With DFT-HSE06, we obtain for Sc4In2YN7 (space group R3m) a computed bandgap energy of 1.76 eV.

Calculations on PdLaAs (space group P6_3/mmc) with DFT-r2SCAN yield a computed bandgap energy of 0.00 eV.